DFT results

Task: estimate the PBEsol result for CrSnS₂ (space group #166) (magnetic ordering: 120° spiral).
Answer: average nearest-neighbor distance 2.446 angstrom

Q: What does HSE06 give for Ba3Mg4Zn2Sb6 (space group P31m) (-2.4% uniaxial strain along [11-20], other dimensions held)?
A: The average nearest-neighbor distance is 2.926 angstrom, the minimum distance from Sb to its nearest neighbors is 2.764 angstrom and the maximum first-shell bond length around antimony is 2.897 angstrom.

Q: What does r2SCAN give for D024 TiPt3 (space group P63/mmc) (+3.38% shear strain between [0001] and [11-20])?
A: The average nearest-neighbor distance is 2.733 angstrom, the minimum distance from Ti to its nearest neighbors is 2.726 angstrom and the maximum first-shell bond length around titanium is 2.824 angstrom.

Q: What does r2SCAN give for Pd3Sn (space group P63/mmc) (on the lattice of Ni3Sn)?
A: The average nearest-neighbor distance is 2.594 angstrom and the mean distance d_avg of the 12 nearest atoms from the Pd site is 2.609 angstrom.